1. a free-standing (110) film of 6 cation layers cut from rutile (P42/mnm) TiO2, 2×1 cell, bare, doped with 2 In for Ti and 1 O vacancy per 38 Å² cell, dopants in the second cation layer: r2SCAN+rVV10 (remark: not checked against measurements) solution energy (taking up bixbyite In2O3 and giving off rutile TiO2) 1.239 eV per In, change on doping in the vacuum-level step (face near the dopants minus far face) -0.35 eV
2. a free-standing (-111) film of 6 cation layers cut from monoclinic (P21/c) ZrO2, bare, doped with 2 In for Zr and 1 O vacancy per 44 Å² cell, dopants in the outermost cation layer: r2SCAN on r2SCAN+rVV10 geometries (remark: not checked against measurements) solution energy (taking up bixbyite In2O3 and giving off monoclinic ZrO2) 0.192 eV per In, change on doping in the vacuum-level step (face near the dopants minus far face) -0.49 eV